1. Cu self-diffusion along the coincidence interface of Cu(111) with O-terminated α-Al2O3(0001), 13:4 heterointerface supercell, azimuthal angle 13.9°, misfit strain of -4.2% and -4.2% accommodated in Al2O3: GGA-PBEsol (remark: the same calculation in r2SCAN missed its lab check; an idealized interface; may depend on the cell's width; not relaxed in its magnetic state) vacancy formation energy of Cu 0.55 eV, E_f(Cu_i) 1.73 eV